DFT-r2SCAN predicts that LiIrSn4 (I4/mcm) has a perceptual lightness L* of 81, a CIELAB a* of 1, a b* (CIELAB color) of 0.00 and a C*ab of 1.

DFT-r2SCAN predicts that Mg3Ni2Ge (Fd-3m) has an average volume per atom of 15.3 Å^3/atom.

DFT-r2SCAN predicts that Sc₃PuS₆ (P2₁/m, #11) has a 3d orbital population per Sc atom (occupied states) of 1.6, a 6d orbital population per Pu atom (occupied states) of 2.1, a 5f orbital population per Pu atom (occupied states) of 5.3, an occupied Pu 5f band centre relative to the VBM of -0.84 eV, a 3p orbital population per S atom (occupied states) of 4.7 and an occupied S 3p band centre relative to the VBM of -2.99 eV.

DFT-r2SCAN gives KNa2TlF6 (R3) a bandgap (r2SCAN, SOC not included) of 4.16 eV.

r2SCAN+U gives LaMn₂AmO₆ (Pmc2₁, #26) an average partial charge on lanthanum by Bader partitioning of 2.15 e, an average partial charge on manganese by Bader partitioning of 1.79 e, an average partial charge on americium by Bader partitioning of 2.10 e and an average partial charge on oxygen by Bader partitioning of -1.31 e.

DFT-HSE06 predicts that Sc₅SbTe₅ (C2/m, #12) has a calculated Eg (with SOC) of 0.00 eV.

DFT-r2SCAN predicts that InNb(PO₄)₂(SO₄) (Cc, #9) has an average volume per atom of 14.7 Å^3/atom.

r2SCAN+rVV10 gives HgCr2O7 (P32) an average Bader volume of Hg of 19.1 Å3, an average Bader volume of Cr of 7.1 Å3 and an average Bader volume of O of 14.8 Å3.

DFT-HSE06 gives Cs₂SrZn₂Se₄ (C2/m, #12) a calculated smallest direct gap of 2.86 eV and a calculated Eg (with SOC) of 2.79 eV.

r2SCAN shifted to the HSE06 gap gives Ca₄(CN₂)N₂ (Pnma, #62) a refractive index for 589 nm light polarised parallel to the a-axis of 2.32, a refractive index n along [010] at λ = 589 nm of 2.16 and a refractive index along the c axis at 589 nm of 2.27.

DFT-r2SCAN predicts that Ca2LaPt (Pnma) has a calcium 3d density of states at the Fermi energy per eV per calcium atom of 0.49, a lanthanum 5d density of states at the Fermi energy per eV per lanthanum atom of 1.60, a lanthanum 4f density of states at the Fermi energy per eV per lanthanum atom of 0.088 and a platinum 5d density of states at the Fermi energy per eV per platinum atom of 0.12.

DFT-r2SCAN predicts that ZrSiSe (P4/nmm) has a reflectance trough wavelength of 740 nm and a R at the reflectance dip of 37 %.

r2SCAN shifted to the HSE06 gap predicts that CsB₃O₃F₂(OH)₂ (P2₁/c, #14) has a static refractive index n(0) of 1.47, an optical permittivity ε_opt of 2.15, a n(589 nm) of 1.48, a birefringence in the long-wavelength limit of 0.045, a double refraction for 589 nm light of 0.046 and an Abbe number (νd) of 90.

r2SCAN+U gives CsMn₃O₆ (C2/m, #12) an average Bader volume of Cs of 37.4 Å3, an average Bader volume of Mn of 7.1 Å3 and an average Bader volume of O of 14.0 Å3.

r2SCAN+U predicts that NiCr₂GeO₆ (R3, #146) has an effective mass of holes in the a–b plane of 8.2 mₑ and a c-axis hole effective mass of 3.5 mₑ.

DFT-r2SCAN gives LaNiSbH2 (P63/mmc) a density of states at the Fermi level with spin-orbit coupling of 0.11 per eV per atom.

DFT-r2SCAN gives Pd₃Au₁₂In (P4/mmm, #123) an Im ε_inter at ħω = 0.5 eV of 78, an Im ε_inter at ħω = 0.75 eV of 40, an Im ε_inter at ħω = 1 eV of 22, an Im ε_inter at ħω = 1.25 eV of 16, an Im ε_inter at ħω = 1.5 eV of 14 and an Im ε_inter at ħω = 2 eV of 10.

DFT-r2SCAN gives calcium hexafluoroplumbate (Fm3̄m, #225) an average partial charge on calcium by Bader partitioning of 1.73 e, an average partial charge on lead by Bader partitioning of 2.57 e and an average partial charge on fluorine by Bader partitioning of -0.72 e.

r2SCAN shifted to the HSE06 gap gives SrYCuSe2S (Cmcm) a static refractive index n(0) of 2.52, an optical permittivity ε_opt of 6.33, a n(589 nm) of 2.69, a birefringence in the long-wavelength limit of 0.058, a double refraction for 589 nm light of 0.063 and a direct absorption onset at α = 1 μm⁻¹ of 2.71 eV.

r2SCAN+U+rVV10 shifted to the HSE06 gap gives FeIrCl₆ (P3̄1c, #163) a calculated onset energy in excess of the band gap Eg of 0.06 eV, a direct absorption onset at α = 10 μm⁻¹ of 2.11 eV, an absorption coefficient at 589 nm from direct transitions of 9.7 per μm and a η_max of an ideal 0.5 μm thick solar cell (direct transitions only) of 18.7 %.

r2SCAN+rVV10 gives C₁₃H₁₅ClO (P1̄, #2) a 3p orbital population per Cl atom (occupied states) of 5.1 and an occupied Cl 3p band centre relative to the VBM of -3.29 eV.

DFT-r2SCAN gives KNp₃O₉ (Pm, #6) a mass per unit volume of 6.42 g/cm^3.

DFT-r2SCAN gives CsIr(PO4)2 (R-3) a magnitude of ms(Ir) with SOC of 0.64 μB and a net spin magnetic moment including spin–orbit interaction of 1.65 μB per formula unit.

DFT-r2SCAN gives Ag₄InF₇ (P1̄, #2) a 4d orbital population per Ag atom (occupied states) of 9.9, an occupied Ag 4d band centre relative to the VBM of -1.83 eV, a 5s orbital population per In atom (occupied states) of 0.4, an occupied In 5s band centre relative to the VBM of -6.83 eV, a 5p orbital population per In atom (occupied states) of 0.5 and an occupied In 5p band centre relative to the VBM of -5.06 eV.